Calculated properties

Calculations on TaNbN (11-20) (P3m1) (6.2 Å film) with DFT-PBEsol yield a surface energy of 3.0 J/m².
With DFT-PBEsol, we obtain for wurtzite aluminum phosphide (10-10) (6.7 Å film) a surface energy of 0.9 J/m².